Computed values

Task: estimate the r²SCAN result for ScGaAl$_2$N$_4$ [Cmmm] (uniaxial [100] strain of +1.2%).
Answer: strain energy E$_s$ 1.593 meV per atom and uniaxial stress σ (positive in tension) 4.662 GPa

Task: estimate the PET-OMat-S (machine-learned potential) result for LaNiO$_2$ [P4/mmm] ((001) biaxial strain, ε = -2.4%).
Answer: strain energy E$_s$ 18.49 meV per atom and average of the two in-plane principal stresses (tension taken as positive) -9.504 GPa

Task: estimate the GGA-PBEsol result for CsRbV$_2$N$_4$ [F$\bar{4}$3m] (+2% strain along [110], no Poisson relaxation).
Answer: strain energy E$_s$ 3.750 meV per atom and uniaxial stress σ (positive in tension) 3.384 GPa

Task: estimate the r2SCAN+rVV10 result for Mg$_2$BrI$_3$ [Pm] (+3% strain along [010], no Poisson relaxation).
Answer: strain energy E$_s$ 4.320 meV per atom and uniaxial stress σ (positive in tension) 1.416 GPa

Q: What does LDA give for CsK$_3$H$_4$ [I4/mmm] ((001) biaxial strain, ε = +2.4%)?
A: The strain energy E$_s$ is 2.828 meV per atom and the average of the two in-plane principal stresses (tension taken as positive) is 0.821 GPa.

Q: What does GFN1-xTB (tight binding) give for Si$_4$GeSn$_3$ [Cmm2] ((001) plane strained biaxially by +4.5%, remaining dimensions unchanged)?
A: The strain energy E$_s$ is 66.13 meV per atom and the average of the two in-plane principal stresses (tension taken as positive) is 5.732 GPa.

Q: What does r²SCAN give for Cu$_2$InGaS$_4$ [I$\bar{4}$] (uniaxial [110] strain of -0.75%)?
A: The strain energy E$_s$ is 0.304 meV per atom and the uniaxial stress σ (positive in tension) is -0.662 GPa.

Q: What does GGA-PBEsol give for CaSiTeO$_6$ [P$\bar{6}$c2] (uniaxial [0001] strain of +1.5%)?
A: The strain energy E$_s$ is 1.214 meV per atom and the uniaxial stress σ (positive in tension) is 2.155 GPa.

Q: What does GGA-PBEsol give for Zn$_8$SeTe$_7$ [P3m1] ((10$\bar{1}$0) biaxial strain, ε = -3%)?
A: The strain energy E$_s$ is 15.17 meV per atom and the average of the two in-plane principal stresses (tension taken as positive) is -3.035 GPa.

Q: What does HSE12 give for Ta$_5$Rh [P4/mmm] ((001) biaxial strain, ε = -2%) (remark: doubtful)?
A: The strain energy E$_s$ is 13.00 meV per atom.

Q: What does LDA give for GaTaO4 [Cmmm] (+3% uniaxial strain along [010])?
A: The strain energy E$_s$ is 6.903 meV per atom and the uniaxial stress σ (positive in tension) is 6.610 GPa.

Q: What does r²SCAN give for Ba$_2$LaTaO$_6$ [R$\bar{3}$] ((10$\bar{1}$0) biaxial strain, ε = +2.4%)?
A: The strain energy E$_s$ is 6.400 meV per atom and the average of the two in-plane principal stresses (tension taken as positive) is 3.642 GPa.

Q: What does EAM (force field) give for L12 PtPd$_3$ [Pm$\bar{3}$m] ((001) biaxial strain, ε = -3%)?
A: The strain energy E$_s$ is 17.68 meV per atom and the average of the two in-plane principal stresses (tension taken as positive) is -6.641 GPa.

Task: estimate the PET-OMAD-S (machine-learned potential) result for MgCdSTe [R3m] ((0001) plane strained biaxially by +2%, remaining dimensions unchanged).
Answer: strain energy E$_s$ 7.446 meV per atom and average of the two in-plane principal stresses (tension taken as positive) 1.998 GPa

Q: What does AM05 give for CdZnIn$_4$O$_8$ [R3m] ((0001) biaxial strain, ε = -0.8%)?
A: The strain energy E$_s$ is 1.264 meV per atom and the average of the two in-plane principal stresses (tension taken as positive) is -1.883 GPa.

Task: estimate the GGA-PBEsol result for Lu$_2$Ti$_2$O$_7$ (lutetium titanate) [C2/m] (+3% strain along [001], no Poisson relaxation).
Answer: strain energy E$_s$ 7.426 meV per atom and uniaxial stress σ (positive in tension) 5.606 GPa

Task: estimate the GGA-PBEsol result for wurtz-stannite Cu$_2$CdSiSe$_4$ (uniaxial [100] strain of +1%).
Answer: strain energy E$_s$ 0.472 meV per atom and uniaxial stress σ (positive in tension) 0.695 GPa

Q: What does GGA-PBEsol give for zinc-blende cadmium telluride (uniaxial [111] strain of -0.5%)?
A: The strain energy E$_s$ is 0.143 meV per atom and the uniaxial stress σ (positive in tension) is -0.253 GPa.

Q: What does rev-vdW-DF2 give for Li$_2$TiN$_2$ [P$\bar{3}$m1] (uniaxial [1$\bar{1}$00] strain of +1.2%)?
A: The strain energy E$_s$ is 1.315 meV per atom and the uniaxial stress σ (positive in tension) is 3.917 GPa.

Task: estimate the GGA-PBEsol result for tetragonal zircon BiVO4 [I41/amd] (+4.5% uniaxial strain along [001], other dimensions held).
Answer: strain energy E$_s$ 21.47 meV per atom and uniaxial stress σ (positive in tension) 10.33 GPa

Task: estimate the PET-OMAD-S (machine-learned potential) result for cubic Laves phase TaCr$_2$ (uniaxial [111] strain of -1%).
Answer: strain energy E$_s$ 0.434 meV per atom and uniaxial stress σ (positive in tension) -1.064 GPa

Task: estimate the GGA-PBEsol result for Mg4Cd2TeSe5 [P1] (+2% uniaxial strain along [001], other dimensions held).
Answer: strain energy E$_s$ 2.425 meV per atom and uniaxial stress σ (positive in tension) 1.386 GPa

Task: estimate the GGA-PBEsol result for Tl$_2$HSBr [P2$_1$/m] (uniaxial [100] strain of +2%).
Answer: strain energy E$_s$ 0.448 meV per atom and uniaxial stress σ (positive in tension) 0.272 GPa

Task: estimate the r²SCAN result for InSnF$_5$ [Immm] ((001) plane strained biaxially by +1.5%, remaining dimensions unchanged).
Answer: strain energy E$_s$ 2.798 meV per atom and average of the two in-plane principal stresses (tension taken as positive) 1.386 GPa